According to r2SCAN+rVV10//rev-vdW-DF2, the reaction Ir(MeCp)(chd)* + O* → Ir(cyclo[CH2CHCHCHCHCH])(MeCp)* + OH* on Ir(111) precovered with 7.4 O per nm² (1.61 nm² cell, chd: 1,3-cyclohexadiene) (remark: the same calculation in rev-vdW-DF2 missed its lab check on clean surfaces' barriers; the barrier may be too high, as the path starts above the reactants' lowest state; the clean surface's cell may differ in width) has a change in transition-state energy from the clean surface, with both energies relative to the gas of 0.48 eV. According to RPBE//rev-vdW-DF2, the dissociation of adsorbed SiH2Cl2 into adsorbed SiHCl2 and H on Ni/Si-terminated NiSi(111) at a preadsorbed Si coverage of 2.6 nm⁻² (in-plane cell area 1.16 nm²) (remark: it binds differently on the clean surface) has a change in transition-state energy from the clean surface, with both energies relative to the gas of 0.22 eV. According to optB88-vdW//rev-vdW-DF2, the reaction MoH2Cp2* → MoHCp2* + H* on Mo(110) precovered with 11.4 O per nm² (in-plane cell area 1.75 nm²) (remark: the same calculation in rev-vdW-DF2 missed its lab check on clean surfaces' barriers; the layer has a lower arrangement that the search missed; the barrier may be far too high, as the path may not begin at the reactant's lowest pose; the layer rearranges into a higher form than its reference, and a lower one may exist; a lower path, on which other bonds change too, may exist; it binds differently on the clean surface) has a change in transition-state energy from the clean surface, with both energies relative to the gas of 3.86 eV. According to rev-vdW-DF2, the reaction Ru(EtCp)(dmpd)* → Ru(cyclo[C(CHCH3)CHCHCHCH])(dmpd)* + H* on Ru(0001) precovered with 0.6 dmpd per nm² (1.59 nm² cell, dmpd: 2,4-dimethylpentadienyl) (remark: this method missed its lab check on clean surfaces' barriers; it binds differently on the clean surface) has a change in transition-state energy from the clean surface, with both energies relative to the gas of 0.27 eV. According to r2SCAN+rVV10//rev-vdW-DF2, the reaction Si2H6* → SiH3SiH2* + H* on Si-terminated tetragonal MoSi2(112) precovered with 4.0 N(CH3)2 per nm² (in-plane cell area 1.24 nm²) (remark: the same calculation in rev-vdW-DF2 missed its lab check on clean surfaces' barriers; the barrier may be too high, as the path starts above the reactants' lowest state; the saddle is mainly another motion than the bond's breaking; it binds differently on the clean surface) has a change in transition-state energy from the clean surface, with both energies relative to the gas of 0.59 eV. According to RPBE//rev-vdW-DF2, the elementary step Al(CH3)3* → Al(CH3)2* + CH3* on Rh(111) in the presence of 7.0 preadsorbed CH3 per nm² (in-plane cell area 1.01 nm²) (remark: the saddle has no imaginary mode on a rigid slab; the saddle is mainly another motion than the bond's breaking; it binds differently on the clean surface) has a change in transition-state energy from the clean surface, with both energies relative to the gas of 3.09 eV. According to optB88-vdW//rev-vdW-DF2, the reaction Al(CH3)2Cl* → Al(CH3)2* + Cl* on Al-terminated γ-TiAl(110) precovered with 8.8 Cl per nm² (in-plane cell area 1.37 nm²) (remark: the same calculation in rev-vdW-DF2 missed its lab check on clean surfaces' barriers; the barrier may be far too high, as the path may not begin at the reactant's lowest pose; the surface itself rearranges; counts from the reactant's rearranged layer; the search may have missed a lower arrangement of the layer; may include a further rebuilding of the surface; the layer is metastable; getting through the layer probably has a higher barrier; it binds differently on the clean surface) has a change in transition-state energy from the clean surface, with both energies relative to the gas of 1.99 eV. At the optB88-vdW//rev-vdW-DF2 level, the reaction Ni(acac)2* → Ni(CH3C(O)CC(CH3)O)(acac)* + H* on Al/Ni-terminated NiAl(110) precovered with 7.3 CH3 per nm² (1.64 nm² cell, acac: acetylacetonate) (remark: the same calculation in rev-vdW-DF2 missed its lab check on clean surfaces' barriers; it binds differently on the clean surface) shows a change in transition-state energy from the clean surface, with both energies relative to the gas of 1.23 eV. At the rev-vdW-DF2 level, the reaction Al(CH3)3* → Al(CH3)2* + CH3* on Al-terminated RuAl(100) precovered with 2.5 acac per nm² (1.61 nm² cell, acac: acetylacetonate) (remark: this method missed its lab check on clean surfaces' barriers; it binds differently on the clean surface; the clean surface's cell may differ in width) shows a change in transition-state energy from the clean surface, with both energies relative to the gas of 0.54 eV. At the r2SCAN+rVV10//rev-vdW-DF2 level, the reaction Cu(hfac)(vtms)* → Cu(vtms)* + hfac* on Al-terminated θ-CuAl2(001) precovered with 21.9 Cu per nm² (1.83 nm² cell, hfac: hexafluoroacetylacetonate, vtms: vinyltrimethylsilane, SiC5H12) (remark: the same calculation in rev-vdW-DF2 missed its lab check on clean surfaces' barriers; the saddle has no imaginary mode on a rigid slab; the surface itself rearranges; counts from the reactant's rearranged layer; the layer is metastable; it binds differently on the clean surface) shows a change in transition-state energy from the clean surface, with both energies relative to the gas of 0.55 eV. According to rev-vdW-DF2, bond scission in TiI4* yielding TiI3* + I* on TiSi2(111) (Strukturbericht C54, Si-terminated, 8.8 preadsorbed Si* per nm²) (in-plane cell area 1.36 nm²) (remark: this method missed its lab check on clean surfaces' barriers; the clean surface's value is doubtful) has a change in transition-state energy from the clean surface, with both energies relative to the gas of 0.71 eV.